- trigonal Cd3 Se2 Te1 in P-3m1: PBE mean atomic volume 25 A^3/atom